RPBE//rev-vdW-DF2 predicts that the reaction Al(CH3)(Cp)* → Al(Cp)* + CH3* on Al-terminated D023-ZrAl3(110) (remark: this method puts whole depositions too far uphill) has a ΔE<sub>rxn</sub> (species adsorbed separately) of -0.32 eV.

r2SCAN+rVV10 predicts that the band of the antisymmetric Si-H stretch of SiH2 bonded to two O (one mode per cell) at the reacting site after the step O-SiH2(NEt2)* + H2O → O-SiH2(OH)* + HNEt2 (earlier: SiH2(NEt2)2 binds at O-H and loses NEt2 as HNEt2) on a-InGaZnO<sub>4</sub> surface at a coverage of 6.9 OH/nm² (1.2 nm² per periodic cell) (remark: one small patch, and a learned potential made the glass; the product may have lower forms) has an avg. bond length (stretching bonds) of 1.498 Å and a Cartesian spring constant between the bonded atoms along the internuclear axis of 14.6 eV/Å².

harmonic transition-state theory on optB88-vdW//rev-vdW-DF2 gives the reaction CH* → C* + H* on Si-terminated tetragonal WSi2(112) precovered with 4.8 Cl per nm² (1.24 nm² cell) (remark: the same calculation in rev-vdW-DF2 missed its lab check on clean surfaces' barriers; the surface itself rearranges) a log10 of the forward rate constant in s⁻¹ at 200 °C of -5.2, a log10 of the forward rate constant in s⁻¹ at 300 °C of -1.9, a log10 of the forward rate constant in s⁻¹ at 400 °C of 0.4 and a log₁₀(k_−1/s⁻¹), reverse step, per site with θ = 1 for each reacting adsorbate, T = 300 °C of 7.9.

HSE06 on r2SCAN+rVV10 geometries gives antipolar orthorhombic (Pbca) ZrO2 (clamped to the polar phase's (101) plane at -3% biaxial strain, in its own lowest orientation) (remark: not checked against measurements) an energy relative to the polar o-phase (Pca2_1) film of -21.6 meV per formula unit.

rev-vdW-DF2 gives the band of the bend of GeH bonded to three Ge (8 modes per cell) at the reacting site before the step S-H* + HfCl4 → S-HfCl3* + HCl on SH/H-terminated Ge(100)-(2×1) (one of each per dimer, all SH on the same side of the dimer row) (1.3 nm² per periodic cell) (remark: not checked against measurements) an out-of-plane IR intensity per cell of 1.3 km/mol.

r2SCAN meta-GGA predicts that an O atom (bonded to 2 Ga; 3.57 Å from the defect) at interstitial H (charge +1; as a hydroxyl; nearest metals Ga at 2.5 Å, In at 2.6 Å, Ga at 2.6 Å, Ga at 2.7 Å and In at 2.8 Å) in amorphous In-Ga-O with In:Ga = 1:5 (remark: not checked against measurements; a learned potential made the glass; without the cell's charged background, about 0.2 eV higher per unit of positive charge; with the core hole its sign may differ) has an initial-state O 1s core-level binding energy shift relative to the O average in the defect-free film of 0.20 eV and an initial-state contribution to the O 1s binding energy shift, referenced to the same atom with no defect present of 0.01 eV.

RPBE on rescaled r2SCAN geometries predicts that a free-standing 0.35 nm thick (111) film of AuAl2 (space group Fm-3m) (3 atomic layers, both faces Al-terminated and cut 0.87 Å above the next Au layer, 300 K, current along [10-1]) (remark: not checked against measurements) has a ballistic conductance per unit width G/W of 4.52 G₀/nm, a ballistic Landauer conductance per cross-sectional area G/A of 0.995 ×10¹⁵ S/m², a specific ballistic conductance (G/A) divided by its bulk value of 1.43 and a σ/σ<sub>bulk</sub> (same constant τ) of 1.31.

ωB97M-V//r2SCAN+rVV10 predicts that the reaction Al* + 3 F* + CF3COOH(g) → Al vacancy + AlF2(CF3COO)(g) + HF(g) at a top Al atom (originally bonded to 6 F) on α-AlF3(01-12) at its sixfold site (1.92 nm² cell) (remark: r2SCAN+rVV10 missed its lab check on which materials etch) has an overall reaction energy per atom removed of 5.31 eV.